DFT results

We ran r²SCAN+rVV10 on NdPb4Sb4 [P3m1] (remark: 4f moments left out) and found that its net spin moment is 0.00 μB/atom. When CsH₂O₇ScSi₂ [P2₁] is calculated with DD-r²SCANH with spin-orbit coupling, the energy by which the lowest direct gap exceeds the band gap with the DD-r2SCANH functional is 0.03 eV. We ran r²SCAN+rVV10 on MgMn₄Te₅ [P6₃/mmc] and found that its spin polarisation of the current along its most favourable direction is 0.0 %, its largest altermagnetic band splitting is 0.00 eV, its average AM spin splitting is 0.000 eV and its energy gain of the most stable altermagnetic configuration over the lowest non-altermagnetic one is -2.6 meV per magnetic atom. When AsLiSr [P-6m2] is calculated with DFT (r2SCAN), the crystallographic density Dx is 3.93 g/cc, the formation energy ΔEcp relative to the most competing phases is 30 meV/atom and the cohesive energy per atom is 3.26 eV per atom. We ran DFT-PBE on Cs₃F₆Mo [P-31m] and found that its maximum magnetic moment on an individual atom is 1.71 μ_B, its spontaneous magnetization is 0.11 T and its energy of the lowest non-ferromagnetic order relative to the ferromagnetic state is 0.0 meV per magnetic atom. We ran HSE06, on r²SCAN's cells on PbHgF6 [P312] and found that its linear pressure coefficient of Eg from HSE06 is 17 meV per GPa and its HSE06 band gap volume deformation potential is -0.43 eV. We ran DFT (r2SCAN) on Al₂Be₂O₅ [C222₁] and found that its crystallographic density Dx is 3.53 g/cc and its cohesive energy per atom is 6.25 eV per atom. When BiLa₃S₆ [Pmn2₁] is calculated with r²SCAN+rVV10, the formation energy from the elements is -2.01 eV per atom. When Ca2LaF7 [I4/mmm] is calculated with hybrid DFT (HSE06), the formation energy from the elements is -4.12 eV per atom. When ClH₂KS [Pmma] is calculated with G0W0@r²SCAN, the computed minimum direct gap minus fundamental gap from G0W0, excluding exciton binding is 0.04 eV. We ran DFT (r2SCAN) on FRbS₂V₂ [P4/mmm] and found that its net spin moment is 0.00 μB/atom. When Fe(BF4)F [C2/c] is calculated with r²SCAN+U, the computed electronic band gap is 3.95 eV.